Simulation summary

Crystal	System	Functional	Remark	Result
Ga,Sc-codoped polar orthorhombic (Pca2_1) ZrO2 with Ga on 6.25% and Sc on 6.25% of the cation sites and compensating vacancies on 3.12% of the O sites	unstressed, one Zr28Ga2Sc2O62 special quasi-random structure, single-domain, long axis labelled 1, positive 3 along the polarization relative to the fluorite parent phase	LDA	not checked against measurements; the polar phase is strongly distorted	C44 36 GPa; C55 55 GPa; C66 86 GPa
polar orthorhombic (Pca21) ZrO2 with Ba on 3.12% of the cation sites and compensating vacancies on 1.56% of the O sites	(001) film at -2% biaxial strain, one quasi-random Zr31BaO63 cell, lowest unconstrained path found for polarization reversal in 32 formula units	LDA	not checked against measurements; the path passes a structure below both polar states	ferroelectric switching energy barrier 27.5 meV per formula unit
doubly H-occupied O vacancy in amorphous indium gallium zinc oxide (In:Ga:Zn = 1:1:4)	Fermi level at the conduction band minimum (CBM), statistics over 6 possible electron trap sites	DD-PBE0	a learned potential made the glass; not checked against measurements	fraction of sites for which q = 0 is the stable charge state 50 %; fraction of sites for which q = +2 is the stable charge state 50 %
splitting of surface-bound SiBr into adsorbed bromine and silicon atoms on Si-terminated tetragonal WSi2(112)	-	RPBE//rev-vdW-DF2	-	activation barrier relative to the adsorbed reactant 0.24 eV
Ge	Cr at a substitutional site (Cr_Ge)	r2SCAN	-	nearest-neighbour distance dNN of Cr (neighbour: Ge), charge 0 2.44 Å; magnitude of the Cr displacement from its lattice site for defect charge 0 0.14 Å; nearest-neighbour distance dNN of Cr (neighbour: Ge), charge -1 2.42 Å; magnitude of the Cr displacement from its lattice site for defect charge -1 0.02 Å
N vacancy with added 2 F near the interface of Si3N4 on Si(001)	z = 0.1 Å into Si, with z = 0 at interface 1	HSE06	one site in one model; one charge is only metastable; this method missed its lab check	Fermi energy relative to the Si VBM at which charge states 0 and -1 are equally stable 1.28 eV
gaseous AlH2(nPr)	name: dihydrido(propyl)aluminium	ωB97M-V//ωB97X-D3(BJ)	-	VIE 9.74 eV; adiabatic ionisation potential (AIP) 8.71 eV
GaN	Cd–Si complex (Cd_Ga–Si_Ga), total magnetic moment 1 μB for q = +1 and 0 μB for q = 0	HISS + one-dimensional multiphonon theory with HSE06 coupling	such values missed their lab check badly, and real capture can be far faster	hole trapping cross-section at 300 K, direct multiphonon mechanism, trap charge 0 before capture 9.9e-16 cm²
a-Al2O3 with OH coverage of 7.2 nm⁻²	surface Al atom (bonded to 3 O, and to C of the adsorbate; 0.8 Å below the adsorbate-free surface's top heavy atom) beside intact adsorbed CF2, adsorbed at an areal density of 0.90/nm²	r2SCAN on r2SCAN+rVV10 geometries	one small patch, and a learned potential made the glass; the surface is metastable, as it has a lower form; at best metastable, as a reacted form is lower; a bond of the surface opens	ground-state q_Bader(Al) 2.43 e; final-state partial charge on Al from Bader analysis, including the charge of the core hole 2.78 e
pair of neutral Ne and Lu atoms in vacuum	energies in the center-of-mass system, collision at zero impact parameter, lowest state found	scalar-relativistic MP2	not checked against measurements	r_min at 3000 eV 0.3461 Å
amorphous SiO2 with 4.1×10¹⁴ OH/cm²	reaction OH* + iPrOH → OiPr* + H2O (iPrOH = isopropanol), 1.45 nm² periodic slab model	optB88-vdW//r2SCAN+rVV10	not checked against measurements; one patch of a glass that a learned potential made; the gaseous product is hardly bound there; the slab has a lower form	reaction energy before product desorption, relative to the separated reactants -0.28 eV
Se on Zr's site in free-standing monolayer 1T-ZrSe2	-	HSE06	-	most stable charge state for EF at midgap 0.00 e; only stable defect charge 0.00 e